compound, case, method, remark, result
surface reaction H2O(ads) + O(ads) → 2 OH(ads) on Si-terminated TaSi2(10-12), -, optB88-vdW//rev-vdW-DF2, not checked against measurements; the surface itself rearranges, reaction energy (each species adsorbed separately) -0.23 eV
the reaction cyclo[C(CCH)CHCHCHCH]* → cyclo[C(CCH)CCHCHCH]* + H* on Al/Co-terminated CoAl(110), -, r2SCAN+rVV10//rev-vdW-DF2, not checked against measurements; the slab's lower magnetic state isn't used, reaction energy (each species adsorbed separately) 0.10 eV
bare Mo(110), "reaction Hf(NMe2)4 → C8H23HfN4* + H* (by C-H scission; Hf(NMe2)4 = tetrakis(dimethylamido)hafnium) at a full inhibitor layer of acetic acid (bound by AcOH → C2H3O* + O* + ½ H2; 3.9 per nm²), 1.54 nm² cell", rev-vdW-DF2//r2SCAN+rVV10, "not checked against measurements; a product has no bond to the surface, and might desorb", reaction energy (from the separated reactants to the adsorbed products) -0.18 eV
reaction Ni(Me-amd)2* → Ni(CH3NC(CH2)NCH3)(Me-amd)* + H* on Si-terminated NiSi2(111), "Me-amd: N,N'-dimethylacetamidinate", optB88-vdW//rev-vdW-DF2, this method puts whole depositions too far uphill, reaction energy (each species adsorbed separately) 0.14 eV